Simulation summary

hydroxylated (0001) surface of α-quartz SiO2 with 9.7 geminal Si-OH groups per nm², etch step (*O)2SiF2 + NH3(g) → (*O)SiF2(NH2) + *OH (NH3 breaking the Si-O back bond), simulation cell of 1.44 nm² by r²SCAN+rVV10 (remark: charges from the smooth valence density) => total Bader charge Q of the gas-derived atoms in the TS structure 0.05 e, combined Bader charge of the atoms originally in the gas phase, with the products still adsorbed -0.02 e